bare W(110), band of the symmetric C-H stretch of CH3 bonded to Si (one mode per cell) at the reacting site after the step SiMe3(NMe2) → SiMe3* + NMe2*, 1.1 nm² cell / rev-vdW-DF2 (remark: not checked against measurements; the product may have lower forms) / infrared intensity (per cell, field normal to the surface): 12 km/mol
α-cristobalite SiO2(101) with a single-silanol density of 4.9 nm⁻², band of the O-H stretch of hydrogen-bonded OH bonded to Si (the higher in wavenumber of 2 such; one mode per cell) at the reacting site after the step O-H* + Hf(OiPr)4 → O-Hf(OiPr)3* + iPrOH, lateral cell size 1.6 nm² / rev-vdW-DF2 (remark: not checked against measurements; the product may have lower forms) / infrared intensity (per cell, field normal to the surface): 210 km/mol
HfO2 (amorphous, surface OH: 6.7 nm⁻²), band of the symmetric Hf-O stretch of O bonded to two Hf (one mode per cell) at the reacting site after the step O-H* + O-HfCl3* → (O)2HfCl2* + HCl (earlier: HfCl4 binds at O-H and loses Cl as HCl), lateral cell size 1.2 nm² / rev-vdW-DF2 (remark: not checked against measurements; one small patch, and a learned potential made the glass; the product may have lower forms) / infrared intensity (per cell, field normal to the surface): 46 km/mol
β-Si3N4(0001) with 6.0 NH2 and 6.0 NH per nm², band of the symmetric N-H stretch of weakly hydrogen-bonded NH2 bonded to Si (one mode per cell) at the reacting site after the step N-H* + Hf(NEtMe)4 → N-Hf(NEtMe)3* + HNEtMe, 1.5 nm² cell / rev-vdW-DF2 (remark: not checked against measurements; the product may have lower forms) / infrared intensity (per cell, field normal to the surface): 6.0 km/mol
otherwise hydrogen-terminated Si(110) surface, band of the antisymmetric Si-H stretch of SiH3 bonded to Ge (one mode per cell) at the reacting site after the step Si2H6(g) → SiH3* + SiH3* (at two bonded surface atoms (bare Si and bare Ge)), lateral cell size 1.3 nm² / r2SCAN+rVV10 (remark: not checked against measurements; the product may have lower forms) / infrared intensity (per cell, field normal to the surface): 0.6 km/mol
Ru(0001), with a quarter layer of O in hcp hollows (2×2), band of the up-and-down vibration of H bonded to three Ru (2 modes per cell) at the reacting site after the step H2 → H* + H* (H2 dissociates at a bond to H), lateral cell size 1.0 nm² / rev-vdW-DF2 (remark: not checked against measurements; the product may have lower forms) / infrared intensity (per cell, field normal to the surface): 0.2 km/mol
InGaZnO4 (amorphous, surface OH: 6.9 nm⁻²), band of the skeletal bend at Al bonded to C and three O (the lower in wavenumber of 2 such; 2 modes per cell) at the reacting site before the step O-AlMe(OiPr)* + H2O → O-Al(OH)(OiPr)* + CH4 (earlier: AlMe2(OiPr) monomer binds at O-H and loses Me as CH4), lateral cell size 1.2 nm² / r2SCAN+rVV10 (remark: not checked against measurements; one small patch, and a learned potential made the glass) / infrared intensity (per cell, field normal to the surface): 11 km/mol
bare Ir(111), band of the rock of CH2 bonded to C and Ir (mixed with the skeletal bend at C bonded to three C and Ru; twist of CH2 bonded to C and Ir; one mode per cell) at the reacting site after the step Ru(EtCp)2 → C14H17Ru* + H* (Ru(EtCp)2 dissociates at a C-H bond of an ethyl's CH3), 1.0 nm² cell / r2SCAN+rVV10 (remark: not checked against measurements; the product may have lower forms) / infrared intensity (per cell, field normal to the surface): 0.0 km/mol